The band of the Si-O stretch of OH bonded to Si (mixed with the motion of the slab's own bonds; the higher in wavenumber of 2 such; one mode per cell) at the reacting site before the step O-H* + SiH2I2 → O-SiH2I* + HI on amorphous SiO2 with 4.1 OH per nm² (1.5 nm² cell) was studied in rev-vdW-DF2 (remark: such values missed their lab check in r2SCAN+rVV10; one small patch, and a learned potential made the glass), where its harmonic wavenumber equals 933 cm-1.